Calculations on a complex of a C-for-O substitution and a Ge-for-Zr substitution in baddeleyite (ZrO2) (defect charge +2, O site with CN = 3, C1 point symmetry) with RPBE at r2SCAN's lattice yield an average C–O bond length over 2 bonds to the defect C of 1.289 Å.